With r2SCAN+rVV10, we obtain for one H2O molecule in amorphous SiOCN with 11% H (modelled as Si40O40N18C10H14) (at one cell's bottleneck, centred 3.09 Å from the nearest atom of the undisturbed glass, closest contact H to O 2.18 Å, at the transition state) (remark: the glass is a bond-switching model; for the intact gas, which may also react with the glass; the top is approximate, as no saddle converged) a harmonic vibrational frequency of the guest's highest mode with the glass atoms frozen of 3810 cm-1, a rigid-host harmonic frequency ω of guest mode 2 (in descending order of frequency) of 3710 cm-1, a rigid-host harmonic frequency ω of guest mode 3 (in descending order of frequency) of 1630 cm-1, a 4th highest harmonic eigenfrequency of the guest with the glass immobilised of 380 cm-1, a 5th highest harmonic eigenfrequency of the guest with the glass immobilised of 320 cm-1 and a 6th highest harmonic eigenfrequency of the guest with the glass immobilised of 260 cm-1. Calculations on one Ne atom in amorphous SiO₂ with one OH group per six Si atoms (Si₃₆O₇₅H₆ model) (at one cell's bottleneck, in a ring of 12 Si and 12 O atoms, centred 2.45 Å from the nearest atom of the undisturbed glass, closest contact Ne to O 2.58 Å, at the transition state) with r2SCAN+rVV10 (remark: the glass is a bond-switching model) yield a harmonic vibrational frequency of the guest's highest mode with the glass atoms frozen of 210 cm-1 and a rigid-host harmonic frequency ω of guest mode 2 (in descending order of frequency) of 100 cm-1.